Simulation summary

DFT-PBE predicts that cubic TiBaO3 (Pm-3m, cubic) has a bulk modulus of 162 GPa. In experiments on it, the bulk modulus is 200 GPa (cubic perovskite). MACE-MPA-0+D3(BJ) (machine-learned potential) predicts that InAlGa3N5 (P2/m) has a bulk modulus of 218 GPa. PBE+D3(BJ) gives ordered MoSe1.5Te0.5 (Pmm2, orthorhombic) a bulk modulus of 53 GPa. DFT-PBEsol gives ordered Sn0.25Ge0.75 (Fmm2, orthorhombic) a bulk modulus of 54 GPa.